First-principles data

compound & symmetry & case & functional & result \\
\hline
tetragonal ScTiCu4Al2 & #123 & - & PET-OMat-S (machine-learned potential) & minimum optical phonon frequency ω_min at the Γ point (imaginary modes negative) 63.75 cm-1 \\
trigonal CaLa2Te3 & #164 & +1.8% shear strain between [0001] and [1-100] & PET-OMat-S (machine-learned potential) & minimum optical phonon frequency ω_min at the Γ point (imaginary modes negative) 66.71 cm-1 \\
rhombohedral LaHBr2 & #160 & on the lattice of LaHCl2 & rVV10 & minimum optical phonon frequency ω_min at the Γ point (imaginary modes negative) 116.1 cm-1 \\
monoclinic YSc2In3S6 & #12 & on the lattice of YSc2In3Se6 & GGA-PBEsol & minimum optical phonon frequency ω_min at the Γ point (imaginary modes negative) -43.48 cm-1 \\
trigonal La2YO3 & #164 & +2.4% biaxial strain in the (0001) plane, other dimensions held & GGA-PBEsol & minimum optical phonon frequency ω_min at the Γ point (imaginary modes negative) 101.1 cm-1 \\
tetragonal ordered CsK0.5Rb0.5Se & #115 & - & HSE03+SOC & minimum optical phonon frequency ω_min at the Γ point (imaginary modes negative) 36.79 cm-1 \\
SnPtS3Se & Cm & - & r2SCAN+rVV10 & minimum optical phonon frequency ω_min at the Γ point (imaginary modes negative) 93.37 cm-1 \\
In2GaP3 & I-4m2 & at 1 GPa & GGA-PBEsol & minimum optical phonon frequency ω_min at the Γ point (imaginary modes negative) 60.42 cm-1; orientation-averaged phonon thermal conductivity at 300 K 38.16 W/(m·K); in-plane (⊥ c) lattice thermal conductivity at 300 K 41.85 W/(m·K); Tr(κL)/3 at 300 K with zero isotopic mass variance 39.07 W/(m·K) \\